With DFT-PBEsol, we obtain for Ti2RuNi2Al5 in P4/mmm (remark: without LO-TO splitting) a highest phonon wavenumber at q = 0 (without LO–TO splitting) of 363 1/cm.
With SevenNet-l3i5 (machine-learned potential), we obtain for PtPd15 in No. 187 (remark: without LO-TO splitting) a highest phonon wavenumber at q = 0 (without LO–TO splitting) of 192 1/cm.
With DFT-PBEsol, we obtain for TaCr2InB4 in No. 47 (remark: without LO-TO splitting) a highest phonon wavenumber at q = 0 (without LO–TO splitting) of 865 1/cm.
Calculations on TaNi5 in P-62m with SevenNet-l3i5 (machine-learned potential) (remark: without LO-TO splitting) yield a highest phonon wavenumber at q = 0 (without LO–TO splitting) of 258 1/cm.
With PET-MAD-S 1.6 (machine-learned potential), we obtain for Cs2PbTe2 in No. 72 (remark: without LO-TO splitting) a highest phonon wavenumber at q = 0 (without LO–TO splitting) of 119 1/cm.
With MACE-MPA-0 (machine-learned potential), we obtain for Pb2ZrHfO6 in P4mm (remark: without LO-TO splitting) a highest phonon wavenumber at q = 0 (without LO–TO splitting) of 736 1/cm.
With PET-OMat-S (machine-learned potential), we obtain for PbMgSeTe in P2/m (remark: without LO-TO splitting) a highest phonon wavenumber at q = 0 (without LO–TO splitting) of 236 1/cm.
With MACE-MPA-0 (machine-learned potential), we obtain for PdNiSn in No. 189 (remark: without LO-TO splitting) a highest phonon wavenumber at q = 0 (without LO–TO splitting) of 210 1/cm.
With EAM (force field), we obtain for MoAl5 in R32 (remark: doubtful: it relaxed to a cell whose proportions differ from the given one's by over 8%; without LO-TO splitting) a highest phonon wavenumber at q = 0 (without LO–TO splitting) of 268 1/cm.
With PET-OMat-S (machine-learned potential), we obtain for RbLiWO4 in No. 173 (remark: without LO-TO splitting) a highest phonon wavenumber at q = 0 (without LO–TO splitting) of 902 1/cm.
With SevenNet-l3i5 (machine-learned potential), we obtain for CrIr2Ni9 in No. 123 (remark: without LO-TO splitting) a highest phonon wavenumber at q = 0 (without LO–TO splitting) of 299 1/cm.
Calculations on Mn5Ni in No. 194 with MACE-MPA-0 (machine-learned potential) (remark: without LO-TO splitting) yield a highest phonon wavenumber at q = 0 (without LO–TO splitting) of 326 1/cm.
Calculations on Sr2Pt6Sn in No. 12 with PET-OMat-S (machine-learned potential) (remark: without LO-TO splitting) yield a highest phonon wavenumber at q = 0 (without LO–TO splitting) of 215 1/cm.
With SevenNet-l3i5+D3(BJ) (machine-learned potential), we obtain for Sb8S9 in R-3m (remark: without LO-TO splitting) a highest phonon wavenumber at q = 0 (without LO–TO splitting) of 285 1/cm.
With DFT-PBEsol, we obtain for B5PAs3Sb in R3m (remark: without LO-TO splitting) a highest phonon wavenumber at q = 0 (without LO–TO splitting) of 760 1/cm.
With PET-OMat-S (machine-learned potential), we obtain for Sc2HfIn in P4/mmm (remark: without LO-TO splitting) a highest phonon wavenumber at q = 0 (without LO–TO splitting) of 196 1/cm.
With MACE-MPA-0 (machine-learned potential), we obtain for TiPd3SiGe in No. 187 (remark: without LO-TO splitting) a highest phonon wavenumber at q = 0 (without LO–TO splitting) of 228 1/cm.
With DFT-HSE06, we obtain for YPd2Al3 in No. 191 (remark: without LO-TO splitting) a highest phonon wavenumber at q = 0 (without LO–TO splitting) of 444 1/cm.
Calculations on ordered In2.5Ga0.5Te4 in No. 82 with MACE-MPA-0 (machine-learned potential) (remark: without LO-TO splitting) yield a highest phonon wavenumber at q = 0 (without LO–TO splitting) of 181 1/cm.
With MACE-MPA-0 (machine-learned potential), we obtain for Tl2MgH4 in No. 139 (remark: without LO-TO splitting) a highest phonon wavenumber at q = 0 (without LO–TO splitting) of 1211 1/cm.
Calculations on TaMo6 in No. 139 with DFT-PBEsol (remark: without LO-TO splitting) yield a highest phonon wavenumber at q = 0 (without LO–TO splitting) of 269 1/cm.
With PET-MAD-S 1.6 (machine-learned potential), we obtain for TaW2B4 in Immm (remark: without LO-TO splitting) a highest phonon wavenumber at q = 0 (without LO–TO splitting) of 742 1/cm.
Calculations on CrFe4Ni3 in No. 5 with PET-OMat-S (machine-learned potential) (remark: without LO-TO splitting) yield a highest phonon wavenumber at q = 0 (without LO–TO splitting) of 278 1/cm.
Calculations on C10Br8N2 in No. 14 (at 2 GPa) with rVV10 (remark: without LO-TO splitting) yield a highest phonon wavenumber at q = 0 (without LO–TO splitting) of 2076 1/cm.